First-principles data

Compound & Space group & Case & Functional & Remark & Result \\
\hline
MFM capacitor at V = 0 (film: Pca21 Hf$_{0.5}$Zr$_{0.5}$O$_2$ (001), both electrodes: Mo (110)) & - & 8 cation planes thick, ordered alloy, bcc Mo strained to fit the film, abrupt single-domain model, polarization counted from cubic fluorite, with 1 O removed for each outermost cation at its top interface, at the top electrode & r²SCAN+rVV10 & this method missed its lab check; includes any change in the interface's bonding & switching-induced shift of the electron injection barrier (P away from minus toward the electrode) 0.87 eV; effective screening length 0.079 angstrom \\
Ga vacancy near the Al$_2$SiO$_5$/GaN(0001) interface & - & 3.5 Å into the GaN from interface 1, the Ga face, (0001), of GaN against Al2SiO5, at a site bonded to 4 N & DFT-HSE06 & one site in one model; the defect moves or rebonds away from this site; this method missed its lab check & isotropic part of the 14N hyperfine tensor at the atom with the largest spin, charge state +2 52.2 MHz \\
initially bare bixbyite Y$_2$O$_3$(111) surface at an adsorbed HBr coverage of 9.3 nm⁻² & - & removal of one surface atom as YBr3(g), 1.94 nm² cell & RPBE//r²SCAN+rVV10 & not checked against measurements; a rebuilt layer, which a real surface needn't reach; an upper bound & energy cost of removal at the easiest site found, with any ligands abstracted from the surface 0.98 eV \\
P_Si defect near the polar-face SiO$_2$/4H-SiC interface & - & 2.3 Å into the amorphous SiO2 from interface 2, the C face, (000-1), of 4H-SiC against SiO2, at a site bonded to 1 C + 3 O, Fermi level at the VBM of 4H-SiC, against black P and Si & DFT-r2SCAN & one site in one model; its depth differs with its charge; not checked against measurements & formation energy (q = +1) 0.84 eV \\
MoF$_6$* → MoF$_5$* + F* step on Si-terminated Mo$_3$Si(110) at a N(CH$_3$)$_2$ precoverage of 3.0 nm⁻² & - & 1.35 nm² cell & harmonic transition-state theory on RPBE//rev-vdW-DF2 & the layer rearranges into a higher form than its reference, and a lower one may exist; may be too fast, as any rise to the separated fragments isn't counted & 200 °C forward rate constant, log10(k/s⁻¹) 3.2; 300 °C forward rate constant, log10(k/s⁻¹) 4.8; 400 °C forward rate constant, log10(k/s⁻¹) 5.8 \\
m-hafnium(IV) oxide & - & (In$_{Hf}$–N$_{O}$) defect complex, charge +3, spin 1/2, on the O site with 3 Hf at a mean 2.08 Å, about C1 symmetry, nucleus: O with 4 Hf at 2.11 to 2.26 Å, 2.52 Å from the atom with the most spin & DFT-HSE06 & - & integrated p spin density inside the atomic PAW sphere 0.014 electrons \\
gaseous B(NMe2)2 & - & name: bis(dimethylamido)boron & G0W0@ωB97X-D3(BJ)//ωB97X-D3(BJ) & not checked against measurements & ionisation energy of occupied level 19, counted from the highest, degenerate levels grouped 28.2 eV \\
NaCl-type ZnS with Mg substituting 50% of the cations & - & stress-free, one quasi-random Zn24Mg24S48 cell & DFT-PBEsol & the same calculation in r2SCAN+rVV10 missed its lab check & energy relative to the wurtzite phase 201.0 meV per formula unit \\
bare Al(111) & - & C atom (in C4F4; bonded to C, and to 3 Al of the surface) of reacted hexafluorobutadiene (split into 2 × F (on Al) and C4F4 (on Al)), coverage 0.91 per nm² & r²SCAN on r²SCAN+rVV10 geometries & other products may be lower & Bader charge on C in the ground state -1.88 e; Bader charge on core-ionised C, counting the hole's positive charge -1.98 e; ΔN$_{Bader}$ of the adsorbate (core-hole state minus ground state, overestimates charge transfer) 0.66 \\
CdTe & F-43m & interstitial Cu at the Cd core of the Frank partial of interstitial type, Burgers vector 1/3⟨111⟩, line along ⟨110⟩, fault plane (111), lowest core structure found, one defect per 18.5 Å of line & HSE06 on r²SCAN geometries & the same calculation in r2SCAN missed its lab check in Si; includes the potential of a charged line, which depends on the cell & defect–dislocation binding energy for q = +1, positive for attraction 0.58 eV \\
am-Ga$_2$O$_3$ & - & Ga atom (bonded to 5 O; 3.86 Å from the defect) at an O vacancy holding two H (charge 0; as two H on metals; the missing O was bonded to 3 Ga; nearest metals Ga at 1.8 Å, Ga at 1.9 Å, Ga at 2.0 Å, Ga at 2.8 Å and Ga at 3.2 Å) & LAK on r²SCAN geometries & such values missed their lab check; a learned potential made the glass & ⁷¹Ga quadrupolar coupling constant C_Q -28.2 MHz \\
InGaZnO$_4$:V (R3m, 11.1% substitution on the Zn site, [V] = 1.4×10²¹ cm⁻³) & - & crystal with Ga and Zn in separate layers, periodic array of neutral dopants, at the undoped r2SCAN lattice, no spin-orbit coupling & TASK on r²SCAN geometries & not checked against measurements & Fermi level relative to the conduction band minimum of the undoped host at the same electron concentration with a jellium background 1.261 eV \\
bare (111)-oriented Ir & - & band of the antisymmetric deformation of CH3 bonded to Ga (mixed with the antisymmetric deformation of CH3 bonded to Ir; 4 modes per cell) at the reacting site after the step GaMe3 → GaMe2* + Me*, 1.0 nm² cell & rev-vdW-DF2 & such values missed their lab check in r2SCAN+rVV10; the product may have lower forms & intensity-weighted mean harmonic frequency 1378 cm^-1 \\
pristine CaO(100) surface & - & reaction Ca(HCOO)* + HCOOH(g) → Ca(HCOO)2* + H* (on O) at a top Ca atom (originally bonded to 5 O), 1.37 nm² cell & rev-vdW-DF2//r²SCAN+rVV10 & not checked against measurements; a state may be metastable & reaction energy of the ligand uptake step -1.76 eV \\
periclase (magnesium monoxide) & - & (Li$_{Mg}$–N$_{O}$) defect complex, charge +3, Cs symmetry, local vibrational mode: the 2nd highest of 3, an asymmetric O-N-O stretch & PBEsol at r²SCAN's lattice & its lab check passed, but had no case like this & harmonic frequency ω 879 cm^-1 \\
4H-carborundum & - & P replacing Si paired with vanadium replacing Si, 4H polytype, charge 0, spin 1, on the quasi-cubic site of Si and the quasi-cubic site of Si, about C1 symmetry, nucleus: V with 4 C at 2.01 to 2.06 Å, part of the defect and with the most spin & DFT-HSE06 & - & integrated spin magnetization in the atom's Voronoi volume 1.874 electrons; s-projected spin magnetization within the atom's PAW sphere 0.016 electrons; integrated p spin density inside the atomic PAW sphere 0.007 electrons; N$_d$↑ − N$_d$↓ in the atom's PAW sphere 1.807 electrons \\